DFT results

* gaseous SiF2BrI⁻, doublet, anion of: bromodifluoroiodosilane: ωB97X-D3(BJ) net atomic charge of silicon in the Hirshfeld scheme 0.22 e, Hirshfeld charge q(F) per atom -0.24 e, net atomic charge of bromine in the Hirshfeld scheme -0.34 e, net atomic charge of iodine in the Hirshfeld scheme -0.39 e, spin population (Hirshfeld) of the silicon atom 0.46, Hirshfeld spin population on each F atom 0.02
* Mo [Im-3m, no. 229], unsupported (110) film with a thickness of 2.9 nm, made, thickness: 13 atomic layers, top-side adsorbate: ordered H at 7.1 atoms/nm², temperature: 300 K, transport direction: [1-1-1], partitioning: atomic-sphere projection: r2SCAN fraction of the ballistic conductance carried by layer 12 from the top 6.4 %, fraction of the ballistic conductance carried by layer 13 from the top 12.3 %
* rhombohedral Sb₂Te₃ [R-3m, no. 166], Te-site C, 6c Wyckoff site, 3 Sb neighbors, mean distance 3.00 Å: HSE06 d_min(C–Sb), q = -2 2.12 Å, C off-site displacement, q = -2 0.83 Å
* a-HfO₂ (6.7 F/nm²), C atom (bonded to 2 C and N) of intact adsorbed aniline, at a coverage of 0.84/nm²: r2SCAN+rVV10 (remark: one small patch, and a learned potential made the glass; the surface is metastable, as it has a lower form) min. C-C bond distance 1.39 Å, longest C–C bond length 1.40 Å, carbon–nitrogen bond length 1.44 Å, height z (z = 0 at the top heavy atom of the adsorbate-free surface) -0.4 Å